First-principles data

PBEsol at r²SCAN's lattice predicts that a defect pair of As on the N site and P on the N site in wurtzite gallium nitride (charge +2, C1 symmetry) has an average distance between the defect P atom and 3 neighboring Ga atoms of 2.254 angstrom.